First-principles data

one adsorbed Ag atom on an Ir(110) substrate by DFT (PBEsol) → adatom–Ir bond length (shortest) at the most stable site 2.73 Å, z_ad − z_top(clean) at the lowest-energy site 1.47 Å, net Bader charge at the lowest-energy adsorption site 0.11 e, magnitude of the adatom's Hirshfeld magnetic moment (spin only) at the lowest-energy site 0.00 μB